ωB97M-V/SMD//B3LYP-D4 predicts that the second transition state in the aqueous cleavage of the Si-H bond of Si(SiH3)(SnH3)(OH)-H (a cluster model of SiGeSn) by HF2⁻ (3 further explicit waters, etchant at 1 mol/L, associative path; at this point: Si-H breaks and H transfer) has a Wiberg bond order between the central Si and the leaving H of 0.38, a net atomic charge of the silicon centre from intrinsic atomic orbitals of 0.95 e and a charge of the departing H atom in the intrinsic atomic orbital basis of -0.32 e.
ωB97M-V/SMD//B3LYP-D4 gives the first transition state in the aqueous cleavage of the Si-H bond of SiH2(SiH3)-H (a cluster model of silicon) by HF2⁻ with NH4⁺ (3 further explicit waters, etchant at 1 mol/L, its parts already together, associative path; at this point: Si-F forms and H transfer) a Wiberg bond order between the central Si and the leaving H of 0.91, a net atomic charge of the silicon centre from intrinsic atomic orbitals of 0.60 e, a charge of the departing H atom in the intrinsic atomic orbital basis of -0.18 e and a Wiberg bond order of the Si–F bond being formed of 0.23.
ωB97M-V/SMD//B3LYP-D4 gives the first intermediate in the aqueous cleavage of the Si-H bond of SiH2(GeH3)-H (a cluster model of SiGe) by OH⁻ with N(CH3)4⁺ (3 further explicit waters, etchant at 1 mol/L, its parts already together, associative path; at this point: adduct) a Wiberg bond order between the central Si and the leaving H of 0.91, a net atomic charge of the silicon centre from intrinsic atomic orbitals of 0.82 e, a charge of the departing H atom in the intrinsic atomic orbital basis of -0.17 e and a Wiberg bond order of the new Si–O bond of 0.52.
ωB97M-V/SMD//B3LYP-D4 gives the first transition state in the aqueous cleavage of the Si-H bond of SiH(SiH3)(OH)-H (a cluster model of silicon) by OH⁻ (3 further explicit waters, etchant at 1 mol/L, associative path; at this point: Si-O forms) a Wiberg bond order between the central Si and the leaving H of 0.89, a net atomic charge of the silicon centre from intrinsic atomic orbitals of 0.88 e, a charge of the departing H atom in the intrinsic atomic orbital basis of -0.19 e and a Wiberg bond order of the Si–O bond being formed of 0.16.
ωB97M-V/SMD//B3LYP-D4 gives the second transition state in the aqueous oxidation of the Si-H bond of Si(SiH3)(CH3)(OH)-H (a cluster model of silicon with carbon) by peracetic acid (3 further explicit waters, etchant at 1 mol/L, multistep oxidation; at this point: 2 H transfers) a Wiberg bond order between the central Si and the leaving H of 0.86, a net atomic charge of the silicon centre from intrinsic atomic orbitals of 1.06 e and a charge of the departing H atom in the intrinsic atomic orbital basis of -0.19 e.
ωB97M-V/SMD//B3LYP-D4 predicts that the first transition state in the aqueous cleavage of the Si-H bond of SiH2(SiH3)-H (a cluster model of silicon) by NH2O⁻ (3 further explicit waters, etchant at 1 mol/L, associative path; at this point: Si-O forms) has a Wiberg bond order between the central Si and the leaving H of 0.96, a net atomic charge of the silicon centre from intrinsic atomic orbitals of 0.39 e and a charge of the departing H atom in the intrinsic atomic orbital basis of -0.13 e.
ωB97M-V/SMD//B3LYP-D4 predicts that the second transition state in the aqueous cleavage of the Si-H bond of SiH2(GeH3)-H (a cluster model of SiGe) by water (helped by NH3) (3 further explicit waters, etchant at 1 mol/L, associative path; at this point: Si-H breaks and H transfer) has a Wiberg bond order between the central Si and the leaving H of 0.30, a net atomic charge of the silicon centre from intrinsic atomic orbitals of 0.77 e and a charge of the departing H atom in the intrinsic atomic orbital basis of -0.28 e.
ωB97M-V/SMD//B3LYP-D4 predicts that the first transition state in the aqueous oxidation of the Si-H bond of SiH2(GeH3)-H (a cluster model of SiGe) by H2O2 with NH3 (3 further explicit waters, etchant at 1 mol/L, its parts already together, multistep oxidation; at this point: Si-O forms) has a Wiberg bond order between the central Si and the leaving H of 0.94, a net atomic charge of the silicon centre from intrinsic atomic orbitals of 0.49 e, a charge of the departing H atom in the intrinsic atomic orbital basis of -0.15 e and a Wiberg bond order of the Si–O bond being formed of 0.17.